[HSE06] diamond cubic Si (Fd-3m), interstitial Fe next to interstitial H, charge +2, spin 3/2, about Cs symmetry, nucleus: Si with 4 Si at 2.35 to 2.39 Å and 1 Fe at 2.81 Å, 2.81 Å from the atom with the most spin (remark: the isotropic part lacks core polarization): isotropic ²⁹Si hyperfine coupling a = -3.70 MHz, axial ²⁹Si hyperfine coupling b (A∥ = a + 2b) = 0.70 MHz